Computed values

1. Sn2S2SeTe (P3m1), Ga_Sn center (next to 3 S and 3 Te), under +1% of biaxial strain in the (0001) plane (on the ordered crystal's own axes), 25% Ga: r2SCAN+rVV10 electronic DOS in a window of about ±0.4 eV centered on the Fermi energy 0.225 states/eV per atom
2. LiFeP (P4/nmm): DFT (LDA) electronic DOS in a window of about ±0.4 eV centered on the Fermi energy 0.548 states/eV per atom
3. Ti3MoSi4 (Pmmm), Nb_Mo center, under -1.5% of biaxial strain in the (010) plane (on the ordered crystal's own axes), 1 in 4: DFT-PBEsol electronic DOS in a window of about ±0.4 eV centered on the Fermi energy 0.598 states/eV per atom
4. LiIr3 (Imm2), Pd_Ir center (next to 8 Ir and 4 Li), 6.67% Pd: DFT-PBEsol electronic DOS in a window of about ±0.4 eV centered on the Fermi energy 0.660 states/eV per atom
5. Ti2Al5 (R-3m): DFT-PBE electronic DOS in a window of about ±0.4 eV centered on the Fermi energy 0.655 states/eV per atom
6. CoNi4Si10 (Immm), Cu_Ni center (site 1 of 2), 25% Cu: PBE+rVV10L electronic DOS in a window of about ±0.4 eV centered on the Fermi energy 0.288 states/eV per atom
7. GaAlNAs (R3m), Pb_Ga center, 1 in 7: DFT-PBE electronic DOS in a window of about ±0.4 eV centered on the Fermi energy 0.230 states/eV per atom
8. Ag2In5 (C2/m): r2SCAN+SOC electronic DOS in a window of about ±0.4 eV centered on the Fermi energy 0.401 states/eV per atom
9. YSi2 (P6/mmm), In_Si center, 1 in 16: AM05 electronic DOS in a window of about ±0.4 eV centered on the Fermi energy 0.491 states/eV per atom
10. zinc-blende Sn0.5Ge0.5: DFT-PBE electronic DOS in a window of about ±0.4 eV centered on the Fermi energy 0.077 states/eV per atom, VRH shear modulus G 28.56 GPa, VRH Young's modulus 70.82 GPa, elastic stiffness coefficient c11 73.19 GPa, elastic stiffness coefficient c12 31.43 GPa, elastic stiffness coefficient c44 35.23 GPa
11. Mn2FeCo3P3 (Amm2): DFT (LDA) (remark: doubtful: the average over energy may be far from the value at the Fermi level itself, and can even change the other way) electronic DOS in a window of about ±0.4 eV centered on the Fermi energy 0.749 states/eV per atom, near-E_F spin polarization -26.62 %
12. ZrTiAs2 (P-6m2), Sn substituting for As (next to 6 Zr), 1 in 16: RPBE electronic DOS in a window of about ±0.4 eV centered on the Fermi energy 0.449 states/eV per atom
13. FeRhGe (P-62m): DFT-r2SCAN electronic DOS in a window of about ±0.4 eV centered on the Fermi energy 0.624 states/eV per atom, near-E_F spin polarization -68.15 %, largest on-site spin moment 2.997 μ_B
14. Si3C (P3m1), O_C center, 1 in 9: GFN1-xTB (tight binding) electronic DOS in a window of about ±0.4 eV centered on the Fermi energy 0.170 states/eV per atom
15. MgGePb2N4 (I-4), In substituting for Ge, 1 in 4: PBE+D3 (remark: doubtful: the cell isn't fully relaxed) electronic DOS in a window of about ±0.4 eV centered on the Fermi energy 0.240 states/eV per atom
16. Mo2GaC MAX phase (P63/mmc), Sn substituting for Ga, under +1.2% of biaxial strain in the (0001) plane (on the ordered crystal's own axes), 25% Sn: LDA (VWN) electronic DOS in a window of about ±0.4 eV centered on the Fermi energy 0.602 states/eV per atom